Computed values

Within ωB97X-D3(BJ), the product complex of the gas-phase protolysis NbH2F3 + H2 → NbH3F2 + HF (singlet) is found to have a scissile Nb–F bond distance of 2.52 Å, a Nb-F Mayer bond order (bond broken by the reaction) of 0.13, an internuclear distance R(H-H) of the bond that undergoes scission of 2.51 Å, a Mayer bond order of the H-H bond cleaved in the reaction of 0.00, a Nb–H distance (bond formed in the reaction) of 1.74 Å and a bond order (Mayer) of the Nb–H bond formed on going from reactants to products of 0.98.